Simulation summary

When Rb2GaF5 in P4/mmm is calculated with PBEsol+D3(BJ), the mean atomic volume is 18.0 Å3/atom. When NiCuAl₂ intermetallic in P4/mmm is calculated with HSE06, the mean atomic volume is 12.4 Å3/atom.